DFT results

Zn2NpO2(PO4)2 [C2/m, monoclinic] was studied in r2SCAN+U, where its volume equals 12.7 Å³/atom.